Calculated properties

CsLiMnTe<sub>2</sub> in I-4m2, Ga atom occupying a Mn lattice site, substituted fraction x = 1/5
functional: HSE06
remark: not the ground state
computed largest eigenvalue gap in the neighborhood of the Fermi level: 1.028 eV
computed energy gap between occupied and unoccupied states: 0.712 eV
total spin moment per cell: 19 Bohr magnetons
maximum local spin moment: 4.611 Bohr magnetons

β-LiSn in I41/amd, neutral Sn vacancy (site 2 of 2), 24-atom cell
functional: r2SCAN
average outward breathing displacement of the defect's nearest neighbours: -0.019 Å
maximum atomic displacement in the host lattice: 0.145 Å

BaZrIr in P4/nmm, (100) surface, 14.0 Å film
functional: vdW-DF3-opt1
remark: doubtful: it includes the strain energy of another functional's geometry
E<sub>surf</sub>: 1.14 J m-2

MgSc<sub>2</sub>Au<sub>2</sub>(100) surface in P4/mbm, t<sub>film</sub> = 15.3 Å
functional: BLYP
remark: doubtful: the cells may differ in a second way, such as a distortion that only some of them made, so their differences needn't come from the stated change
density of electronic states g(E) within roughly 0.2 eV on either side of the Fermi level: 0.782 states/eV per atom

Mg<sub>9</sub>In<sub>4</sub> in I4/m
functional: PBEsol
density of electronic states g(E) within roughly 0.4 eV on either side of the Fermi level: 0.386 states/eV per atom

Sr<sub>2</sub>AuAl(11-20) surface in R3m, t<sub>film</sub> = 4.5 Å
functional: r2SCAN
remark: doubtful
density of electronic states g(E) within roughly 0.2 eV on either side of the Fermi level: 0.915 states/eV per atom

La2Rh2Au in Cmmm, (110) surface, 11.4 Å film
functional: HISS
computed VBM–CBM gap: 0.00 eV

ZrIr<sub>6</sub>Al<sub>5</sub>(010) surface in Cmmm, t<sub>film</sub> = 18.8 Å
functional: LDA
density of electronic states g(E) within roughly 0.2 eV on either side of the Fermi level: 0.442 states/eV per atom

SnAgAuInBi in P3m1
functional: HSE06
computed VBM–CBM gap: 0.00 eV

Rh<sub>2</sub>In<sub>3</sub>(0001) surface in P-3m1, t<sub>film</sub> = 21.9 Å
functional: r2SCAN+SOC
density of electronic states g(E) within roughly 0.2 eV on either side of the Fermi level: 0.516 states/eV per atom

Pt<sub>2</sub>Sn<sub>3</sub> in R-3c, Bi atom occupying a Sn lattice site, substituted fraction x = 1/18
functional: rev-vdW-DF2
remark: doubtful: it includes the strain energy of another functional's geometry
energy of substitution: 0.47 eV

Lu<sub>2</sub>Ni<sub>2</sub>In in P4/mbm, Ga atom occupying an In lattice site, substituted fraction x = 1/6
functional: r2SCAN+SOC
density of electronic states g(E) within roughly 0.4 eV on either side of the Fermi level: 0.644 states/eV per atom

ScAsS(100) surface in P4/nmm, t<sub>film</sub> = 5.5 Å
functional: r2SCAN
nearest-neighbor distance averaged over all atoms: 2.535 Å
slab thickness between the outermost nuclei: 3.852 Å
shortest interatomic contact: 2.457 Å

Ga2In4AsSb5 in Pmm2
functional: PBEsol
formation energy per atom: -0.10 eV/atom

FePt<sub>4</sub>Ni<sub>4</sub>(100) surface in I4/mmm, t<sub>film</sub> = 7.8 Å
functional: r2SCAN+rVV10
density of electronic states g(E) within roughly 0.2 eV on either side of the Fermi level: 0.756 states/eV per atom
spin polarization near E<sub>F</sub>: -53.70 %
maximum local spin moment: 3.301 Bohr magnetons

ZrIr7 in Fm-3m
functional: LDA
density of electronic states g(E) within roughly 0.4 eV on either side of the Fermi level: 0.755 states/eV per atom

Ag<sub>4</sub>CoIr<sub>3</sub>Te<sub>8</sub> in R-3m
functional: HSE06
direction-averaged hole mass m<sub>h</sub> (harmonic mean): 0.538 m_e

In<sub>6</sub>Ga<sub>6</sub>PN<sub>9</sub>As<sub>2</sub> in P3m1, distant pair
functional: r2SCAN+rVV10
pair association energy (negative favors association): 0.417 eV

lead(IV) sulfide, slab model of the (010) surface, film thickness ~10 Å
functional: rMS-RPBEl
ionization energy: 4.09 eV

Mg<sub>2</sub>CdZn<sub>2</sub>Se<sub>5</sub> in Imm2, Sb atom occupying a Se lattice site (next to 3 Mg and 1 Zn), Sb doping level: 5%
functional: r2SCAN
unit-cell parameter a: 4.111 Å
lattice parameter b: 20.87 Å
cell parameter along the c axis: 5.978 Å
average distance from the dopant site to its 4 nearest neighbors: 2.734 Å
per-atom volume change ΔV/V<sub>0</sub>: 1.428 %

Li<sub>2</sub>H<sub>6</sub>PtO<sub>6</sub> in P-3
functional: r2SCAN+D3(BJ)
cell volume per atom: 7.1 Å^3/atom

Fe3Ge in Pm-3m, Be substituting for Ge, 1 in 8
functional: HSE12
density of electronic states g(E) within roughly 0.4 eV on either side of the Fermi level: 0.321 states/eV per atom
spin polarization near E<sub>F</sub>: -39.68 %
total spin moment per cell: 70.31 Bohr magnetons
maximum local spin moment: 3.158 Bohr magnetons

Sc<sub>2</sub>ZrGaN in P4/mmm, neutral Zr self-interstitial, periodic cell with 30 atoms
functional: SCAN
density of electronic states g(E) within roughly 0.4 eV on either side of the Fermi level: 0.511 states/eV per atom

Mg<sub>2</sub>Y<sub>3</sub>Au<sub>3</sub>Zn in Amm2
functional: r2SCAN+SOC
density of electronic states g(E) within roughly 0.2 eV on either side of the Fermi level: 0.650 states/eV per atom